Calculated properties

According to r2SCAN+rVV10, Ba3AlSb3 (Cmce, orthorhombic) has an electron mass (along c) of 0.46 m_e, an electron mass (along a) of 0.71 m_e and an electron mass (along b) of 0.75 m_e.
According to r2SCAN, SrCo3Ge2 (P63/mmc, hexagonal) has a net moment of 0.00 μB/atom.
According to r2SCAN, Pt9In2Al (P4/mmm, tetragonal) has a states at the Fermi level of 0.71 per eV per atom.
At the r2SCAN level, ZrRuB4 (Cmmm, orthorhombic) shows an interband ε2 (3 eV) of 17 and an interband ε2 (5 eV) of 10.
According to r2SCAN, Ba10Sr6Ca (P-31m) has a nearest neighbours (Ba–Sr) of 4.14 Å, a nearest neighbours (Ba–Ba) of 4.29 Å and a nearest neighbours (Sr–Ca) of 4.37 Å.
According to r2SCAN, LiSr2TcO6 (P21/c) has a calculated least direct gap of 1.44 eV.
According to r2SCAN, V3Ga2Al (Cmmm, orthorhombic) has a net moment of 0.00 μB/atom.
According to r2SCAN+rVV10, (NH4)2Cu2P6O18·8H2O (P-1, triclinic) has a calculated band gap of 1.45 eV.